With r2SCAN+U shifted to the HSE06 gap, we obtain for K$_{3}$ThU$_{2}$O$_{9}$ (P3m1) a direct optical absorption onset E$_{onset}$ at 1 μm⁻¹ of 4.60 eV, a computed offset of the absorption onset above the band gap of 1.80 eV, a direct optical absorption onset E$_{onset}$ at 10 μm⁻¹ of 4.73 eV, a linear absorption coefficient (direct transitions, 589 nm) of 0.00 per μm and a theoretical maximum power conversion efficiency of a 0.5 μm thick solar cell from direct absorption of 0.2 %.
Calculations on Rb$_{3}$Ca$_{2}$SnCl$_{9}$ (P$\bar{3}$m1) with r2SCAN+rVV10 shifted to the HSE06 gap yield a direct optical absorption onset E$_{onset}$ at 1 μm⁻¹ of 4.84 eV, a computed offset of the absorption onset above the band gap of 0.21 eV, a direct optical absorption onset E$_{onset}$ at 10 μm⁻¹ of 4.91 eV, a linear absorption coefficient (direct transitions, 589 nm) of 0.00 per μm and a theoretical maximum power conversion efficiency of a 0.5 μm thick solar cell from direct absorption of 0.0 %.